{"compound": "Mn2Ru(CN)6", "space_group": "P-31m", "method": "r2SCAN", "largest atomic moment [μB]": 4.23, "magnetisation [T]": 0.00, "lead of parallel spins over the best other order [meV per magnetic atom]": -11}
{"compound": "CsLaHfO4", "space_group": "P4/nmm", "method": "r2SCAN", "net magnetic moment [μB/atom]": 0.0}